First-principles data

| crystal | space group | case | theory | remark | result |
|---|---|---|---|---|---|
| reaction Si2H6* → 2 SiH3* on Rh(111) precovered with 1.3 hfac per nm² | - | 1.57 nm² cell, hfac: hexafluoroacetylacetonate | harmonic transition-state theory on rev-vdW-DF2 | this method missed its lab check on clean surfaces' barriers; the path may rise further; only an estimate, as no saddle converged; further bonds break past the saddle | log10 of the backward rate constant in s⁻¹ (300 °C, per site at unit coverages) -29.7; log10 of the reaction probability per collision from the gas (300 °C, if the layer doesn't block it) -3.3 |
| Ga-Zn-O in the amorphous phase (Ga:Zn at. ratio 5:1) | - | O atom (bonded to 3 Ga; 2.55 Å from the defect) at interstitial H (charge -1; as H on metal; nearest metals Ga at 1.6 Å, Ga at 1.6 Å, Ga at 2.9 Å, Ga at 3.0 Å and Ga at 3.3 Å) | r2SCAN meta-GGA | such values missed their lab check; a learned potential made the glass; usually not the lowest form at this charge | quadrupole coupling C_Q of ¹⁷O 6.59 MHz; field-gradient asymmetry η 0.43 |
| amorphous indium gallium zinc oxide with an atomic ratio of In:Ga:Zn = 2:1:3 | - | O atom (bonded to 2 In and 2 Zn; 2.81 Å from the defect) at interstitial H (charge -1; as H on metal; nearest metals Zn at 1.7 Å, Ga at 1.8 Å, In at 2.6 Å, Ga at 3.0 Å and Zn at 3.0 Å) | HSE06 on r2SCAN geometries | such values missed their lab check; a learned potential made the glass; usually not the lowest form at this charge | quadrupole coupling C_Q of ¹⁷O -3.17 MHz |
| Ga-Zn-O in the amorphous phase (Ga:Zn at. ratio 2:1) | - | O atom (neighbours Ga at 1.85 Å (which has 2 O), Zn at 1.96 Å (4 O), Zn at 2.02 Å (4 O); 3.02 Å from the defect) at an O vacancy holding one H (charge 0; as H on metal; the missing O was bonded to 2 Ga and 1 Zn; nearest metals Zn at 1.7 Å, Ga at 2.1 Å, Ga at 2.5 Å, Ga at 3.0 Å and Ga at 3.2 Å) | r2SCAN meta-GGA | a learned potential made the glass; it may ionize in a larger cell; this form is never the stable one in HSE06 | net s spin on the atom (in its PAW sphere) 0.009 electrons; net p spin on the atom (in its PAW sphere) 0.075 electrons |
| NiAl | Pm-3m | Ir migration by the vacancy mechanism, on Ni's site, paired with a vacancy of Ni | optB86b-vdW on r2SCAN geometries | not checked against measurements | solute-vacancy binding energy (positive if they attract) 0.06 eV |
| fluorinated bixbyite Y2O3(111) surface with 3.1 bridging F/nm² | - | etch step *YF + HF(g) → *YF-F + H (on 1 O), where F is shared with Y and Y (HF splitting its H-F bond), at a site with one Y that starts bonded to O at 2.21, O at 2.27, O at 2.30, O at 2.32, O at 2.34 and F at 2.40 Å, 1.94 nm² cell | r2SCAN+rVV10 | - | zero-point correction to the reaction energy (from the separated reactants to the product) 0.11 eV |
| hydroxylated (-111) surface of monoclinic HfO2 with 2.3 terminal and 2.3 bridging OH groups per nm² | - | surface O atom (bonded to H and Hf, and to Si of the adsorbate; donating an H bond to O; 0.1 Å below the adsorbate-free surface's top heavy atom) beside intact adsorbed SiBr4, coverage = 0.76/nm2 | HSE06 ΔSCF on r2SCAN+rVV10 geometries | its lab check passed, but had no case like this; partly dissociated, with a bond stretched by over 18%; at best metastable, as a reacted form is lower | core-level O 1s binding energy (from the vacuum level of the adsorbate-free surface, calibrated to one measured line) 537.09 eV; core-level O 1s binding-energy shift (relative to the substrate's own line) 1.90 eV |
| beta-Si3N4 | P63/m | Nb on Si's site, charge +1 | HSE06 (partly with r2SCAN force constants) + T-matrix | not checked against measurements; the defect's scattering is probably a little low; a charged defect's resonance can depend on the cell's size; this method makes the pure crystal's conductivity far too high | lowest resonant phonon-scattering frequency (sharp or broad, from the scattering phase shifts) 4.5 THz |
| the transition state of the gas-phase abstraction Ti(CH3)2Cp2 + NH2 → Ti(CH2)(CH3)Cp2 + NH3 | - | doublet path | ωB97X-D3(BJ) | - | C-H distance (breaking bond) 1.27 Å; C-H Mayer bond order (breaking bond) 0.56; N-H distance (forming bond) 1.34 Å; N-H Mayer bond order (forming bond) 0.47 |
| hexagonal La2O3 | - | N(O)-H(i) associate, charge +1, spin 1/2, on the O site with 6 La at a mean 2.73 Å, about C1 symmetry, nucleus: La with 6 O at 2.31 to 2.79 Å and 1 N at 2.80 Å, 2.8 Å from the atom with the most spin | r2SCAN on HSE06 geometries | this charge is never the stable one | net spin on the atom (in its Voronoi cell) 0.006 electrons |
| Si-H bond cleavage in SiH(SiH3)2-H (Si cluster model) by aqueous HF | - | microsolvated by 4 extra waters, 1 mol/L etchant, associative route | B3LYP-D4/C-PCM | this method missed its lab check | Gibbs energy rise at 25 °C (between the two points that set ωB97M-V's barrier) 101.7 kJ/mol |
| zincblende GaP | F-43m | Li(Ga) defect, charge -2, atom: P with 3 Ga at 2.31 Å and 1 Li at 2.35 Å, 2.3 Å from the defect | HSE06 ΔSCF on r2SCAN geometries | such values missed their lab check, which had only other elements; one k-point can split like atoms by about 0.3 eV | core-level P 2p binding-energy shift (relative to the perfect crystal) -1.33 eV |
| antiferrodistortive SrTiO3 | - | Tc(Ti) defect, charge 0, spin 3/2, about C1 symmetry, nucleus: O with 2 Ti at 1.90 to 2.01 Å and 2 Sr at 2.67 to 2.70 Å, 4.3 Å from the atom with the most spin, mean of 4 alike | DD-PBE0 on HSE06 geometries | some of the distortion may be the host's own | isotropic ¹⁷O hyperfine coupling a -0.17 MHz; axial ¹⁷O hyperfine coupling b (A∥ = a + 2b) -0.35 MHz; quadrupole coupling eQVzz/h of ¹⁷O -0.96 MHz; net spin on the atom (in its Voronoi cell) 0.005 electrons |
| interstitial O near the interface of HfO2/SiO2 on Si(001) | - | 0.1 Å into the amorphous SiO2 from interface 2, the first interface of SiO2 with HfO2, bonded to 1 Hf + 1 O + 1 Si at charge 0, bonded to 1 Hf + 1 Si at charge -2 | HSE06 hybrid DFT | one site in one model; one charge is only metastable; the defect moves or rebonds away from this site; its depth differs with its charge; this method missed its lab check; includes rebonding | mass-weighted displacement ΔQ between the charge states (-1/-2) 22.5 amu^½ Å |
| quartz-type GeO2 | - | Ti(i) defect, most stable configuration on the diffusion path | DFT (PBEsol) | not checked against measurements | lowest principal value of the elastic dipole (positive if it expands the crystal) (charge +2, Fermi level at the valence band top) 1.0 eV; middle principal value of the elastic dipole (positive if it expands the crystal) (charge +2, Fermi level at the valence band top) 4.6 eV; highest principal value of the elastic dipole (positive if it expands the crystal) (charge +2, Fermi level at the valence band top) 8.9 eV |
| low-cristobalite SiO2(101) with 4.9 single silanol groups per square nanometre | - | reaction O-SiMe(OMe)2* + O3 → O-Si(OMe)2(OOOMe)* (oxidant's insertion; following O-H* + SiMe(OMe)3 → O-SiMe(OMe)2* + MeOH; the grafted Si is bonded to one O of the surface), surface supercell of 1.63 nm² | transition-state theory on HSE06-D3(BJ)//r2SCAN+rVV10 | not checked against measurements; a spin crossing wasn't calculated; one determinant describes ozone poorly; other bonds change too | log10 of the rate of crossing the barrier in s⁻¹ (from the gas at 1 Torr, per free site, 100 °C) -14.0; log10 of the rate of crossing the barrier in s⁻¹ (from the gas at 1 Torr, per free site, 200 °C) -10.8; log10 of the rate of crossing the barrier in s⁻¹ (from the gas at 1 Torr, per free site, 300 °C) -8.6; log10 of the rate of crossing the barrier in s⁻¹ (from the gas at 1 Torr, per free site, 400 °C) -7.0; log10 of the rate constant of crossing the barrier in s⁻¹ (from the adsorbed state, 100 °C) -6.1; log10 of the rate constant of crossing the barrier in s⁻¹ (from the adsorbed state, 200 °C) -2.4 |
| 4H-SiC | - | Mg(Si)-C(i) associate, 4H polytype, charge -1, spin 1/2, on the quasi-cubic site of Si, about Cs symmetry, nucleus: Si with 4 C at 1.78 to 1.87 Å, 1.78 Å from the atom with the most spin, mean of 2 alike | r2SCAN on HSE06 geometries | the isotropic part lacks core polarization | isotropic ²⁹Si hyperfine coupling a -94.4 MHz; axial ²⁹Si hyperfine coupling b (A∥ = a + 2b) -11.2 MHz |
| fluorine-passivated α-Al2O3(0001) with 15.3 fluorine atoms per nm² | - | ligand transfer F* + SnCl4 → Cl* + SnFCl3, which hands Cl to a top Al atom (originally bonded to 3 O and 3 F), cell area 1.37 nm² | rev-vdW-DF2//r2SCAN+rVV10 | not checked against measurements; a surface atom is also pulled from its site; the product has a lower form | reaction energy (from the separated reactants to the separated products) 2.83 eV; desorption energy of the gaseous product 0.83 eV |
| dissociation of adsorbed MoI4 into adsorbed MoI3 and I on the H-covered, Si-terminated Mo3Si(110) surface (14.8 H nm⁻²) | - | A = 1.35 nm² | harmonic transition-state theory on RPBE//rev-vdW-DF2 | the layer rearranges into a higher form than its reference, and a lower one may exist; an adsorbed state may be short-lived; may be too fast, as any rise to the separated fragments isn't counted | log10 of the forward rate constant in s⁻¹ (200 °C) 7.0; log10 of the forward rate constant in s⁻¹ (300 °C) 8.0; log10 of the forward rate constant in s⁻¹ (400 °C) 8.8 |
| wurtzite GaN co-doped with Li (8.33% of cation sites) and Ti (16.7% of cation sites) | - | fully relaxed Ga36Ti8Li4N48 supercell, one special quasi-random structure | r2SCAN+rVV10 | - | mean Bader charge of Ga 1.66 e; mean Bader charge of Ti 2.04 e; mean Bader charge of Li 0.88 e; mean Bader charge of N -1.66 e |
| amorphous indium gallium zinc oxide with an atomic ratio of In:Ga:Zn = 5:1:3 | - | In atom (neighbours O at 2.02, 2.09, 2.24 and 2.28 Å; nearest metal Zn at 3.17 Å; 1.91 Å from the defect) at an O vacancy with one H 2.3 Å away (charge 0; as H on metal; the missing O was bonded to 3 In and 1 Zn; the metals nearest to the vacant site are In at 1.9 Å, In at 2.0 Å, In at 2.7 Å, Zn at 2.7 Å and In at 3.4 Å) | LAK on r2SCAN geometries | a learned potential made the glass; the structure isn't a minimum in HSE06; this form is never the stable one in HSE06 | net s spin on the atom (in its PAW sphere) 0.040 electrons; net p spin on the atom (in its PAW sphere) 0.055 electrons; net d spin on the atom (in its PAW sphere) 0.014 electrons |
| an extra Re atom in amorphous Ru37Ta37N26 | - | relaxed from the largest voids, mean over sites | r2SCAN meta-GGA | this method missed its lab check; a learned potential made the glass; single hops understate the barrier to diffusion | barrier of the easiest single hop 1.54 eV; solution energy at the easiest hop's saddle (against bulk Re) 3.19 eV |
| gas-phase ligand exchange NiCl2 + Si(CH3)3(N(CH3)2) → Ni(N(CH3)2)Cl + SiCl(CH3)3 | - | - | PBE0-D3(BJ)//ωB97X-D3(BJ) | not checked against measurements | activation enthalpy at 298 K (from separated reactants, triplet path) 18.9 kJ/mol |
| the aqueous oxidation of the Ge-S bond of GeH2(OH)-SGeH3 (a cluster model of GeS2) by H2O2 | - | 3 further explicit waters, etchant at 1 mol/L, multistep oxidation | PBE0-D3(BJ)/SMD//B3LYP-D4 | this method missed its lab check; B3LYP-D4 and ωB97M-V disagree, so the saddle may be misplaced | log10 of the Eyring rate per bond in s⁻¹ (25 °C, 1 mol/L of etchant) -10.0 |
| amorphous In-Ga oxide (In:Ga = 1:5) | - | Ga atom (bonded to 4 O; 3.50 Å from the defect) at an O vacancy holding one H (charge -1; as H on metal; the missing O was bonded to 1 In and 2 Ga; nearest metals Ga at 1.3 Å, Ga at 2.0 Å, In at 2.2 Å, Ga at 3.5 Å and Ga at 3.6 Å) | r2SCAN meta-GGA | such values missed their lab check; a learned potential made the glass; metals trap two of the electrons, and in HSE06 such forms are almost never as stable as charge +1 | quadrupole coupling C_Q of ⁷¹Ga 26.7 MHz; field-gradient asymmetry η 0.86 |
| cyclo[CH2CH2CH2CHCH] surface species on platinum (111) | - | - | detailed balance with unit sticking on optB88-vdW//rev-vdW-DF2 | the same calculation in rev-vdW-DF2 missed its lab check on binding energies | log10 of the desorption rate constant in s⁻¹ (200 °C) 0.6; log10 of the desorption rate constant in s⁻¹ (300 °C) 3.7; log10 of the desorption rate constant in s⁻¹ (400 °C) 5.8 |
| the gas-phase dissociative electron attachment e⁻ + Ru(allyl)I(CO) → Ru(allyl)I⁻ + CO | - | - | CCSD(T)//ωB97X-D3(BJ) | not checked against measurements; some of this molecule's thresholds have a large triples correction | thermochemical threshold energy at 0 K 0.14 eV |
| amorphous indium gallium zinc oxide with an atomic ratio of In:Ga:Zn = 5:1:6 | - | O atom (bonded to 1 In and 2 Zn; 3.33 Å from the defect) at an O vacancy (charge +2; the missing O was bonded to 2 In and 2 Zn; nearest metals Zn at 2.2 Å, In at 2.2 Å, Zn at 2.6 Å, In at 2.6 Å and Ga at 3.3 Å) | HSE06 on r2SCAN geometries | such values missed their lab check; a learned potential made the glass | quadrupole coupling C_Q of ¹⁷O 5.61 MHz |
| substitutional Cl on the O site in amorphous Ga-Zn-O (Ga:Zn = 1:1) | - | mean value over the sites | HISS | a learned potential made the glass; not checked against measurements | Fermi level, counted upwards from the conduction band minimum, at which the ion takes two electrons and parts into a neutral O vacancy and a distant ion (charge +1) -0.26 eV |
| bulk ZnTe (F-43m) in which As substitutes for 6.25% of the Te (N_As = 1.1×10²¹ cm⁻³) | - | periodic impurity array (q = 0), undoped r2SCAN+rVV10 latt. params., w/o SOC | LAK on r2SCAN geometries | the same calculation in HSE06 missed its lab check | rise of the absorption edge 0.334 eV; optical effective mass of the holes 0.552 m_e; unscreened plasma energy 1.67 eV |
| Ga substituting for one Ru atom at a depth of 4.4 Å in Ru(10-11) | - | - | BEEF-vdW on rescaled rev-vdW-DF2 geometries | the same calculation in rev-vdW-DF2 missed its lab check on pure metals | substitution energy (Ga taken from gaseous GaH3 minus 3/2 H2, Ru returned to solid Ru) -1.44 eV |
| Ta | Im-3m | Li in solid solution | r2SCAN meta-GGA | this method missed its lab check; this route is in doubt | equilibrium activation energy of diffusion as an interstitial, from its most stable site 2.29 eV |